SnZr2S3Se3 in P3m1; GLLB-SC; mean electron effective mass 0.50 m_e
Rh3Cu in P4/mmm; MACE-MPA-0 (machine-learned potential); volume 13.7 Å³/atom
TaWV2Ge2 in P4mm; r2SCAN meta-GGA; lattice constant a 3.571 Å; lattice constant c 6.965 Å; density 11.44 g/cm³; mean distance to the nearest neighbour 2.564 Å
Y6InBiO2 in Fm-3m, uniaxial strain ∥ [110]: +0.5%; AM05; calculated band gap 0.00 eV
FeMn in Pm-3m; rSCAN; density of states within about 0.2 eV of the Fermi level 0.989 states/eV per atom; mean Fermi velocity 3.530 10⁵ m/s; spin polarisation near the Fermi level -79.50 %; largest spin moment on one atom 3.361 μB
Mg2Pb2SSe3 in P3m1, on the lattice of Mg2Cd2SSe3; PET-OMat-S+D3(BJ) (machine-learned potential); lowest optical phonon at the zone centre (negative if imaginary) -37.75 cm⁻¹
InAl3P3Bi in P3m1, 3 GPa; N12; volume 22.6 Å³/atom
K2YBiSe3S in Pm; r2SCAN meta-GGA; static dielectric constant 19.0